Task: estimate the DFT-r2SCAN result for Zr$_{23}$O$_{4}$N$_{28}$ [No. 215] (ISPIN = 1).
Answer: ΔH$_{f}$ -1.96 eV atom⁻¹

Task: estimate the r2SCAN+rVV10 result for NdAsS [No. 62].
Answer: ΔH$_{f}$ -1.84 eV atom⁻¹

Q: What does r2SCAN+rVV10 give for Sc$_{3}$Zr$_{6}$GaGe$_{7}$Te [No. 59]?
A: The ΔH$_{f}$ is -0.93 eV atom⁻¹.

Task: estimate the DFT-r2SCAN result for Na2Zr10Bi2N5 [I-4m2].
Answer: ΔH$_{f}$ -1.17 eV atom⁻¹

Q: What does DFT-r2SCAN give for Mn$_{8}$CoNiPt$_{6}$ [No. 63]?
A: The ΔH$_{f}$ is -0.58 eV atom⁻¹.

Task: estimate the DFT-r2SCAN result for Bi$_{4}$AuMo$_{2}$ReO$_{16}$ [No. 1].
Answer: ΔH$_{f}$ -1.60 eV atom⁻¹

Task: estimate the DFT-r2SCAN result for Mn$_{2}$InN [No. 194].
Answer: ΔH$_{f}$ -0.35 eV atom⁻¹

Q: What does DFT-r2SCAN give for Sc$_{3}$Zr$_{7}$C$_{9}$ [No. 1]?
A: The ΔH$_{f}$ is -0.87 eV atom⁻¹.

Task: estimate the HSEsol result for Rb8WMo8Sb6TeO48 [C2].
Answer: ΔH$_{f}$ -1.86 eV atom⁻¹

Task: estimate the DFT-r2SCAN result for YHfB$_{3}$Sb [No. 187].
Answer: ΔH$_{f}$ -0.74 eV atom⁻¹

Task: estimate the rev-vdW-DF2 result for Cu$_{2}$WTe$_{4}$ [No. 121].
Answer: ΔH$_{f}$ 0.00 eV atom⁻¹

Task: estimate the DFT-r2SCAN result for Ba$_{5}$SrPb$_{2}$Ti$_{3}$SnO$_{18}$ [No. 8].
Answer: ΔH$_{f}$ -2.73 eV atom⁻¹

Q: What does r2SCANh give for Zn16Sn15TeO48 [R3]?
A: The ΔH$_{f}$ is -1.70 eV atom⁻¹.

Q: What does r2SCANh give for Ag32AsO16N15S8 [P1]?
A: The ΔH$_{f}$ is -0.04 eV atom⁻¹.

Q: What does r2SCAN+U+rVV10 give for CuTcO$_{4}$ [No. 60]?
A: The ΔH$_{f}$ is -1.28 eV atom⁻¹.

Task: estimate the DFT-r2SCAN result for ZrSnSi [No. 129].
Answer: ΔH$_{f}$ -0.41 eV atom⁻¹